* calcium silver germanide (Ca2AgGe2) (C2/m, No. 12): DFT-r2SCAN nearest-neighbour Ge–Ge distance 2.48 angstrom, shortest Ag–Ge bond length 2.63 angstrom, shortest Ca–Ge bond length 3.10 angstrom
* iron cobalt silicide (Fe3Co3Si2) (Pmmm, No. 47): DFT-r2SCAN shortest Fe–Co bond length 2.41 angstrom, shortest Fe–Si bond length 2.41 angstrom, shortest Co–Si bond length 2.42 angstrom
* silver gold aluminum telluride (AgAu2AlTe4) (I-42m, No. 121): r2SCAN+rVV10 shortest Al–Te bond length 2.63 angstrom, shortest Au–Te bond length 2.69 angstrom, shortest Ag–Te bond length 2.73 angstrom
* MoNaO8PuSe (I-4, No. 82): r2SCAN+U shortest Se–O bond length 1.65 angstrom, shortest Mo–O bond length 1.78 angstrom, shortest Pu–O bond length 2.41 angstrom, shortest Na–O bond length 2.53 angstrom
* Ta2Nb3Mo (Cmmm): DFT-r2SCAN shortest Nb–Mo bond length 2.79 angstrom, shortest Ta–Nb bond length 2.82 angstrom
* intermetallic Ta2VMo6 (C2/m, No. 12): DFT-r2SCAN nearest-neighbour Mo–Mo distance 2.70 angstrom, shortest V–Mo bond length 2.72 angstrom, shortest Ta–Mo bond length 2.74 angstrom
* Sr2CaPN (P4/mmm): DFT-r2SCAN shortest Ca–N bond length 2.36 angstrom, shortest Sr–N bond length 2.53 angstrom, shortest Sr–P bond length 3.46 angstrom
* rubidium thallium lanthanum iodide (RbTl2LaI6) (R3, No. 146): r2SCAN+rVV10 shortest La–I bond length 3.16 angstrom, shortest Tl–I bond length 3.42 angstrom, shortest Rb–I bond length 3.55 angstrom
* intermetallic Sc6MgAl5 (Cmmm, No. 65): DFT-r2SCAN shortest Sc–Al bond length 2.91 angstrom, shortest Sc–Mg bond length 2.97 angstrom
* Fe3O24P6TiV2 (P1, No. 1): r2SCAN+U shortest P–O bond length 1.50 angstrom, shortest Ti–O bond length 1.87 angstrom, shortest Fe–O bond length 1.91 angstrom, shortest V–O bond length 2.06 angstrom
* barium dysprosium iron oxide (BaDyFe4O7) (P1, No. 1): r2SCAN+U shortest Fe–O bond length 1.89 angstrom, shortest Dy–O bond length 2.24 angstrom, shortest Ba–O bond length 2.70 angstrom
* radium strontium oxide (RaSr2O3) (P-3m1, No. 164): DFT-r2SCAN shortest Sr–O bond length 2.62 angstrom, shortest Ra–O bond length 2.79 angstrom
* strontium magnesium iridium arsenide (Sr2MgIr3As4) (P-4m2, No. 115): DFT-r2SCAN shortest Ir–As bond length 2.46 angstrom, shortest Mg–As bond length 2.64 angstrom, shortest Sr–As bond length 3.28 angstrom
* titanium vanadium carbide (Ti3VC4) (I4/mmm, No. 139): DFT-r2SCAN shortest V–C bond length 2.12 angstrom, shortest Ti–C bond length 2.14 angstrom
* zirconium titanium arsenide (Zr3TiAs2) (Immm, No. 71): DFT-r2SCAN shortest Zr–Ti bond length 2.74 angstrom, shortest Ti–As bond length 2.77 angstrom, shortest Zr–As bond length 2.81 angstrom
* intermetallic La6Mg5Ag (Cmmm, No. 65): DFT-r2SCAN shortest La–Ag bond length 3.36 angstrom, shortest La–Mg bond length 3.37 angstrom